r2SCAN run on FeCo7 in Cmmm finished: intraband plasma frequency = 6.94 eV, v_F,rms = 6.05 ×10⁵ m/s, resistivity–mean free path product (ρλ) = 7.81 ×10⁻¹⁶ Ω m², lowest free-carrier plasma energy = 6.76 eV, max. plasma freq. = 7.28 eV, resistivity–mean free path product along the best axis = 6.21 ×10⁻¹⁶ Ω m²
r2SCAN run on LaZn4Ga2 in Cmmm finished: intraband plasma frequency = 5.57 eV, v_F,rms = 8.43 ×10⁵ m/s, resistivity–mean free path product (ρλ) = 14.3 ×10⁻¹⁶ Ω m², lowest free-carrier plasma energy = 5.38 eV, max. plasma freq. = 5.85 eV, resistivity–mean free path product along the best axis = 12.9 ×10⁻¹⁶ Ω m²
r2SCAN run on Y7RuS5 in Cmc2_1 finished: intraband plasma frequency = 2.41 eV, v_F,rms = 3.46 ×10⁵ m/s, resistivity–mean free path product (ρλ) = 32.1 ×10⁻¹⁶ Ω m², lowest free-carrier plasma energy = 1.02 eV, max. plasma freq. = 2.92 eV, resistivity–mean free path product along the best axis = 22.2 ×10⁻¹⁶ Ω m²
r2SCAN run on ScHfAg2Sn2 in P3m1 finished: intraband plasma frequency = 2.91 eV, v_F,rms = 4.20 ×10⁵ m/s, resistivity–mean free path product (ρλ) = 25.1 ×10⁻¹⁶ Ω m², lowest free-carrier plasma energy = 2.77 eV, max. plasma freq. = 3.16 eV, resistivity–mean free path product along the best axis = 22.2 ×10⁻¹⁶ Ω m²
r2SCAN run on Mg4RhPt in C2/m finished: intraband plasma frequency = 4.85 eV, v_F,rms = 7.57 ×10⁵ m/s, resistivity–mean free path product (ρλ) = 17.5 ×10⁻¹⁶ Ω m², lowest free-carrier plasma energy = 4.04 eV, max. plasma freq. = 5.67 eV, resistivity–mean free path product along the best axis = 14.4 ×10⁻¹⁶ Ω m²
r2SCAN run on Fe2Al in I4/mmm finished: intraband plasma frequency = 6.33 eV, v_F,rms = 6.92 ×10⁵ m/s, resistivity–mean free path product (ρλ) = 9.88 ×10⁻¹⁶ Ω m², lowest free-carrier plasma energy = 6.07 eV, max. plasma freq. = 6.81 eV, resistivity–mean free path product along the best axis = 8.43 ×10⁻¹⁶ Ω m²
r2SCAN run on Hf3In3Al2 in P-62m finished: intraband plasma frequency = 3.35 eV, v_F,rms = 4.40 ×10⁵ m/s, resistivity–mean free path product (ρλ) = 22.4 ×10⁻¹⁶ Ω m², lowest free-carrier plasma energy = 2.10 eV, max. plasma freq. = 4.99 eV, resistivity–mean free path product along the best axis = 11.0 ×10⁻¹⁶ Ω m²
r2SCAN run on Sc12ZrAl3 in P4/mmm finished: intraband plasma frequency = 1.63 eV, v_F,rms = 1.64 ×10⁵ m/s, resistivity–mean free path product (ρλ) = 33.8 ×10⁻¹⁶ Ω m², lowest free-carrier plasma energy = 1.52 eV, max. plasma freq. = 1.68 eV, resistivity–mean free path product along the best axis = 30.7 ×10⁻¹⁶ Ω m²
r2SCAN run on MnAl12 in Im-3 finished: intraband plasma frequency = 4.34 eV, v_F,rms = 6.41 ×10⁵ m/s, resistivity–mean free path product (ρλ) = 18.2 ×10⁻¹⁶ Ω m²
r2SCAN run on Y2HfSi2 in P4/mbm finished: intraband plasma frequency = 2.73 eV, v_F,rms = 2.87 ×10⁵ m/s, resistivity–mean free path product (ρλ) = 20.5 ×10⁻¹⁶ Ω m², lowest free-carrier plasma energy = 2.46 eV, max. plasma freq. = 2.85 eV, resistivity–mean free path product along the best axis = 19.4 ×10⁻¹⁶ Ω m²
r²SCAN+U run on YbV(AsO4)2 in C2/m finished: intraband plasma frequency = 0.51 eV, v_F,rms = 0.44 ×10⁵ m/s, resistivity–mean free path product (ρλ) = 113 ×10⁻¹⁶ Ω m², lowest free-carrier plasma energy = 0.20 eV, max. plasma freq. = 0.73 eV, resistivity–mean free path product along the best axis = 68.7 ×10⁻¹⁶ Ω m²
r2SCAN run on Sc2GaGe in Amm2 finished: intraband plasma frequency = 3.62 eV, v_F,rms = 3.95 ×10⁵ m/s, resistivity–mean free path product (ρλ) = 15.5 ×10⁻¹⁶ Ω m², lowest free-carrier plasma energy = 2.17 eV, max. plasma freq. = 4.95 eV, resistivity–mean free path product along the best axis = 8.34 ×10⁻¹⁶ Ω m²